Computed values

When Si_i in coesite (silica) in C2/c, #15 (in the growth that favours it most) is calculated with r2SCAN with HSE06 band edges, the formation energy with Fermi level at valence band top (charge +4) is -5.03 eV, the formation energy with Fermi level at valence band top (charge +3) is -3.30 eV, the formation energy with Fermi level at valence band top (charge +2) is -1.37 eV, the formation energy with Fermi level at valence band top (charge +1) is 2.05 eV, the formation energy with Fermi level at valence band top (charge 0) is 6.24 eV and the formation energy with Fermi level at valence band top (charge -1) is 12.38 eV.

When the (21-34) surface of Ba2TeSe in R-3m (ending in Ba2TeSe over Ba2TeSe, from the bulk band edges) is calculated with hybrid DFT (HSE06), the ionization potential is 4.72 eV.

When Co_Sc in ScCuSb2S5 in Cmc21, #36 is calculated with r2SCAN+rVV10 with HSE06 band edges, the unpaired electrons (charge +1) is 1, the unpaired electrons (charge 0) is 0.00, the unpaired electrons (charge -1) is 3 and the unpaired electrons (charge -2) is 2.

We ran DFT (r2SCAN) on the (100) face of Rh5CoMg2B2 in P4/mbm, #127 (outermost layer B, subsurface Rh) and found that its work function is 5.12 eV.

When the (0001) face of Ir3ZrB4 in P63/m, #176 (outermost layer a half-occupied layer of B, subsurface ZrIr3B3) is calculated with DFT (r2SCAN), the surface energy is 2.31 J/m².

When the (111) face of zinc nitride in Ia-3, #206 (outermost layer 3 Zn, subsurface 6 Zn, 3 Zn and 6 N) is calculated with DFT (r2SCAN), the outer atoms move out from slab middle (Zn) is -0.28 Å.

When S_F in Ag2ZrSe2O6F2 in Cmce, #64 (site 8f at 0 0.09 0.12) is calculated with r2SCAN with HSE06 band edges (remark: further charges may be stable), the transition level above valence band (+1/-1) is 1.61 eV and the transition level below conduction band (+1/-1) is 2.15 eV.

When Li on Zn's site in Cd3ZnS4 in P-43m is calculated with r2SCAN with HSE06 band edges, the transition level above valence band (+1/0) is 0.21 eV, the transition level below conduction band (+1/0) is 2.12 eV, the transition level above valence band (0/-1) is 0.24 eV and the transition level below conduction band (0/-1) is 2.09 eV.

When P_C in 10H-silicon carbide in P3m1, #156 (site 1a at 0 0 0.68, in the growth that favours it most) is calculated with r2SCAN with HSE06 band edges, the formation energy with Fermi level at valence band top (charge +1) is 0.05 eV and the formation energy with Fermi level at valence band top (charge 0) is 2.89 eV.

We ran DFT (r2SCAN) on neutral V_In in silver indium sulfide in R-3m, #166 (In-rich) and found that its unrelaxed formation energy is 4.22 eV.

We ran r2SCAN+rVV10 on the (010) face of Cd4Te3S in Pmm2, #25 (outermost layer CdTe, subsurface CdS, from the bulk band edges) and found that its ionization potential is 5.58 eV.

When hexagonal strontium nickelate is calculated with DFT (r2SCAN), the formation energy is -1.94 eV per atom.